Hf3PtS6Se2 in P3m1 by r2SCAN+rVV10 -> energy of formation -1.5 eV/atom
ordered MgGe0.5Sn1.5O3 in Cm by r2SCAN -> energy of formation -1.7 eV/atom
HgPb4SeTe4 in I4/mmm by SCAN+rVV10 -> energy of formation -0.3 eV/atom
Sr2NiTaO6 in Fm-3m by PBEsol -> energy of formation -2.6 eV/atom
AlGa2N2Sb in P6_3mc by rSCAN (remark: doubtful: it includes the strain energy of another functional's geometry) -> energy of formation -0.3 eV/atom
Ni7Ti2 in Fmmm by LDA (remark: doubtful: it includes the strain energy of another functional's geometry) -> energy of formation -0.3 eV/atom
Ga6N2P3As in P3m1 by r2SCAN -> energy of formation -0.3 eV/atom
Hg4ZnS4Se in R3m by PBEsol -> energy of formation -0.3 eV/atom